DFT results

Crystal & System & Theory & Remark & log10 of the ratio of the uptake rate on Mo(110) to that on Si$_3$N$_4$ at 250 °C & log10 of the ratio of the uptake rate on Mo(110) to that on Si$_3$N$_4$ at 400 °C \\
\hline
bare Mo(110) vs. amorphous Si$_3$N$_4$, NH$_2$ and NH densities 4.3 and 4.3 nm⁻² & initial uptake of MoCl5 after the inhibitor 2,2,6,6-tetramethyl-3,5-heptanedione (enol) (100 Pa; a full layer wherever it stays), precursor pressure of 10 Pa & transition-state theory on rev-vdW-DF2//r²SCAN+rVV10 (no better than guessing on published processes) & this method missed its lab check on sticking probabilities; first steps on ideal surfaces, not a film's selectivity; one patch of a glass that a learned potential made; the slab has a lower form; this approach missed its lab check on selectivity; uptake on Mo(110) may be too high; uptake on Si3N4 may be too high & 0.0 & 0.5 \\